DFT results

- tetragonal Mn1 Ni1 (P4/mmm), in the MnPd lattice: GGA-PBE total magnetic moment per atom 0.00 Bohr magnetons per atom
- Na2ZnCr2O6 (Fdd2): PBE+U total magnetic moment per atom 0.36 Bohr magnetons per atom